Computed values

| Formula | Space group | Case | Theory | d(V–Al) of the most stretched bond at shear strain γ = 14% [Å] | d(V–Al) of the most stretched bond at shear strain γ = 15.8% [Å] | d(V–Al) of the most stretched bond at shear strain γ = 17.5% [Å] |
|---|---|---|---|---|---|---|
| vanadium aluminum carbide | P6₃/mmc | MAX phase, (0001)[21̄1̄0] shear, other stresses relaxed | DFT (r2SCAN) | 3.032 | 3.091 | 3.162 |